reaction Co(CH3CH(CH3)NCHCHNC(CH3)CH3)(iPr-dad)* → Co(iPr-dad)* + CH3CH(CH3)NCHCHNC(CH3)CH3* on Al/Co-terminated CoAl(110), iPr-dad: 1,4-diisopropyl-1,4-diazabutadiene; harmonic transition-state theory on r2SCAN+rVV10//rev-vdW-DF2 (remark: the same calculation in rev-vdW-DF2 missed its lab check on barriers; the energy of spin polarization is rev-vdW-DF2's; the barrier may be far too high, as the path may not begin at the reactant's lowest pose; the slab's lower magnetic state isn't used); log10 of the backward rate constant in s⁻¹ (300 °C, per site at unit coverages): -5.6
Co(0001): SiH3OC(CH3)(CHC(CH3)(O))* -> SiH2OC(CH3)(CHC(CH3)(O))* + H*; harmonic transition-state theory on rev-vdW-DF2 (remark: this method missed its lab check on barriers; the path may rise further; it probably has a faster way to split; only an estimate, as no saddle converged; further bonds break past the saddle); log10 of the backward rate constant in s⁻¹ (300 °C, per site at unit coverages): -9.4; log10 of the reaction probability per collision from the gas (300 °C): -0.2
Al(CH3)3Cl* dissociation into Al(CH3)2Cl* and CH3* on the Al/Sc-terminated Al3Sc(111) surface; harmonic transition-state theory on r2SCAN+rVV10//rev-vdW-DF2 (remark: the same calculation in rev-vdW-DF2 missed its lab check on barriers); log10 of the backward rate constant in s⁻¹ (300 °C, per site at unit coverages): 2.7
reaction HCl* → Cl* + H* on Si-terminated C54-TiSi2(111) precovered with 7.3 Cl per nm², supercell area of 1.36 nm²; harmonic transition-state theory on RPBE//rev-vdW-DF2 (remark: the surface itself rearranges; an adsorbed state may be short-lived; the layer has a lower arrangement that the search missed; counts from the reactant's rearranged layer; the top may be too high, as its layer is in a higher form than the reactant's; may include a further rebuilding of the surface); log10 of the backward rate constant in s⁻¹ (300 °C, per site at unit coverages): 5.9